Simulation summary

Q: What does PET-OMat-S (machine-learned potential) give for FeCoTe2 (space group Imm2) (ε_biax = +2.4% in the (001) plane, all other strains zero)?
A: The energy difference ΔE with respect to the unstrained lattice is 7.862 meV/atom and the average in-plane stress (tensile positive) is 2.877 GPa.

Task: estimate the MACE-MPA-0 (machine-learned potential) result for Nb6CN2 (space group P-3m1) (remark: without LO-TO splitting).
Answer: highest phonon wavenumber at q = 0 (without LO–TO splitting) 593 1/cm

Q: What does MACE-MPA-0 (machine-learned potential) give for GeSi9 (space group I-4)?
A: The K_0 is 84 GPa.

Q: What does PBEsol give for WC-type NbN (uniaxial [1-100] strain of +1%)?
A: The lowest zone-centre optic mode frequency (negative when imaginary) is 519.2 1/cm.

Q: What does PET-OMat-S (machine-learned potential) give for ScAlN2 (space group P3m1) (5 GPa)?
A: The volume is 12 Å³ per atom.

Q: What does vdW-DF2 give for MnBr2 (space group P-3m1) (remark: not the ground state)?
A: The maximum site-projected spin moment is 4.654 μB.
As measured, it has an ordered moment of 5 μB (trigonal, for Mn, 1.35 K).

Q: What does PET-OMat-S (machine-learned potential) give for TaNbCo6 (space group P-6m2) (-2.4% uniaxial strain along [0001])?
A: The energy difference ΔE with respect to the unstrained lattice is 7.268 meV/atom and the uniaxial stress (tension positive) is -8.301 GPa.

Q: What does PBE give for bcc Fe (6 GPa)?
A: The lattice constant a is 2.810 Å, the ρ_calc is 8.362 g/cc, the average nearest-neighbor distance is 2.433 Å, the shortest Fe nearest-neighbour distance is 2.433 Å, the maximum first-shell bond length around iron is 2.433 Å and the relative volume change is -2.720 %.
In experiments on Fe (Im-3m) at ambient pressure, a = 2.86 Å and the density is 7.9 g/cm³ (99.95% pure).

Task: estimate the HSE06 result for KLaTi2O6 (space group I-42m) (-1.5% (001) biaxial strain).
Answer: calculated minimum direct band gap 3.602 eV

Task: estimate the rev-vdW-DF2 result for GeBiSb3Te7 (space group P3m1) (-2.4% uniaxial deformation along [1-100], cell otherwise fixed).
Answer: average nearest-neighbor distance 3.008 Å, shortest Sb nearest-neighbour distance 2.994 Å and maximum first-shell bond length around antimony 3.184 Å

Task: estimate the PBEsol result for Ta2W3 (space group C2/m).
Answer: volume 16 Å³ per atom

Q: What does PBE+D3(BJ) give for TaWS4 (space group P-6m2) (-1.5% biaxial strain in the (0001) plane)?
A: The volume is 18 Å³ per atom.

Q: What does PBE give for a two-dimensional structure of WPI (remark: doubtful)?
A: The near-Fermi-level density of states (DOS, window half-width ≈ 0.2 eV) is 0.513 states/eV per atom.

Task: estimate the PET-OMat-S (machine-learned potential) result for PtSi5C5Sn (space group P3m1) (+2.4% uniaxial strain along [1-100]).
Answer: volume 13 Å³ per atom

Task: estimate the r2SCAN+D3(BJ) result for WMo3S6Se2 (space group Cm) (3 GPa).
Answer: orientationally averaged effective hole mass (harmonic average) 0.668 m_e

Q: What does HSE06@PBE give for H2HgGeO4 (space group Pmc21) (constrained to the H2HgSiO4 lattice) (remark: doubtful: a control may not isolate what it is meant to, or may not be quite as described)?
A: The calculated electronic band gap is 2.1 eV.

Task: estimate the r²SCAN result for Ge2STe (space group Cm) (-1% (001) biaxial strain).
Answer: volume 24 Å³ per atom

Q: What does PBE give for a two-dimensional structure of GaSbSeTe2 (remark: doubtful)?
A: The E_vac − E_CBM is 5.0 eV.

Task: estimate the r²SCAN result for MgS (space group P3m1) (+1% biaxial strain in the (0001) plane).
Answer: calculated electronic band gap 4.0 eV

Q: What does HSE06@PBE give for HfZrGe2O8 (space group I-4) (ε_biax = -2.25% in the (001) plane, all other strains zero)?
A: The calculated electronic band gap is 6.1 eV.

Task: estimate the SevenNet-l3i5 (machine-learned potential) result for MnZnO2 (space group P3m1).
Answer: K_0 95 GPa

Task: estimate the r²SCAN result for AlCu (space group P-1) (+2% uniaxial deformation along [001], cell otherwise fixed).
Answer: average nearest-neighbor distance 2.467 Å, shortest Al nearest-neighbour distance 2.410 Å and maximum first-shell bond length around aluminum 3.056 Å

Task: estimate the rev-vdW-DF2 result for TiReS4 (space group P-6m2).
Answer: volume 18 Å³ per atom

Q: What does optB88-vdW give for Ga2NSb (space group P-4m2)?
A: The volume is 20 Å³ per atom.